optB86b-vdW run on MgZn₃S₂Te₂ (R3m) (remark: doubtful: it includes the strain energy of another functional's geometry) finished: enthalpy of formation = -0.67 eV per atom